Simulation summary

| Compound | Space group | Case | Theory | Result | measured |
|---|---|---|---|---|---|
| trigonal Ac2BrF5 | #164 | - | r²SCAN | ΔHf -4.22 eV atom⁻¹ | - |
| 3C-AlN | - | - | r2SCAN+rVV10 | magnetic moment 0.00 μB per atom | - |
| MoS2: monolayer MoS2 with 1 Mo, 1 O and 2 H added, structure 06a389 | - | - | PBEsol | energy referenced to the starting point -0.94 eV | - |
| hexagonal KPZn | #194 | gap: HSE06, wavelength: 589, thickness: 500 | r2SCAN with independent particles and HSE06's gap | difference in optical absorption threshold between polarizations 1.22 eV; optical absorption coefficient α at 589 nm 2.71 per μm; theoretical maximum solar cell efficiency for a film 500 nm thick 26.3 %; electronic contribution to the relative permittivity at the independent-particle level 6.75 | - |
| rhombohedral Cl5Li4Na | #166 | - | r²SCAN | ΔHf -2.07 eV atom⁻¹ | - |
| Ba impurity in a 10 nm Al7Ga14In15N36 layer | - | - | drift-diffusion with HSE06 capture coefficients and radiative matrix elements | log₁₀ of the internal quantum efficiency at a current density of 10 A/cm² -0.392 % | - |
| CuZnS2 | R3m | (11-23) surface | r²SCAN | surface energy 0.59 J m⁻² | - |
| Pd6InPo2 | I4mm | - | r²SCAN | mass density 10.99 g/cm³; decomposition energy ΔEd (compound minus competing phases) -7 meV per atom; cohesive energy 3.84 eV atom⁻¹; electronic DOS g(EF) 0.34 per eV per atom | - |
| Na6ZnS4 | P63mc | - | r2SCAN (on a learned potential's structures, which DFT didn't relax again where its forces were small, with any size correction from that potential's own relaxations) | 3D percolation barrier for vacancy-mediated Na migration 0.24 eV | - |
| tetragonal CaH3Li | #140 | - | HSE | computed minimum direct band gap 2.37 eV | - |
| Pb3(AsO4)2 | R-3m | - | r²SCAN | mass density 7.92 g/cm³; decomposition energy ΔEd (compound minus competing phases) 22 meV per atom; cohesive energy 4.27 eV atom⁻¹ | Pb3(AsO4)2 (phase not stated): density 7.8 g/cm³ (given as specific gravity) |
| MgCu2Ag | Pmmn | - | GGA-PBEsol | ΔHf -0.05 eV atom⁻¹ | - |